First-principles data

Task: estimate the r2SCAN meta-GGA result for a random solid solution of Cu2V0.5As1.5O7 (C2/c, No. 15).
Answer: average magnitude of the local Cu spin moment (atomic spheres) 0.69 Bohr magnetons

Task: estimate the r2SCAN meta-GGA result for a random solid solution of Co21Ge0.5W1.5B6 (Fm-3m, No. 225).
Answer: average magnitude of the local Co spin moment (atomic spheres) 1.28 Bohr magnetons, average magnitude of the local W spin moment (atomic spheres) 0.13 Bohr magnetons and average magnitude of the local B spin moment (atomic spheres) 0.07 Bohr magnetons

Task: estimate the r2SCAN+U result for a random solid solution of Ni2Si0.625Ge0.375O4 (Fd-3m, No. 227).
Answer: average magnitude of the local Ni spin moment (atomic spheres) 1.70 Bohr magnetons and average magnitude of the local O spin moment (atomic spheres) 0.07 Bohr magnetons

Task: estimate the r2SCAN meta-GGA result for a random solid solution of Ga0.75Mo0.25P (F-43m, No. 216).
Answer: average magnitude of the local Mo spin moment (atomic spheres) 0.57 Bohr magnetons

Task: estimate the r2SCAN+U result for a random solid solution of GdTi0.375Ga0.625O3 (Pnma, No. 62).
Answer: average magnitude of the local Gd spin moment (atomic spheres) 6.85 Bohr magnetons and average magnitude of the local Ti spin moment (atomic spheres) 0.65 Bohr magnetons

Q: What does r2SCAN meta-GGA give for a random alloy of MnAl0.5Ir0.5 (P4/mmm)?
A: The average magnitude of the local Mn spin moment (atomic spheres) is 3.52 Bohr magnetons.

Q: What does r2SCAN meta-GGA give for a random solid solution of Mn0.722Pd0.278NiAs (P-62m, No. 189)?
A: The average magnitude of the local Mn spin moment (atomic spheres) is 3.74 Bohr magnetons and the average magnitude of the local Ni spin moment (atomic spheres) is 0.10 Bohr magnetons.

Task: estimate the r2SCAN meta-GGA result for a random alloy of CaZn1.2Ni3.8 (P6/mmm).
Answer: average magnitude of the local Ni spin moment (atomic spheres) 0.31 Bohr magnetons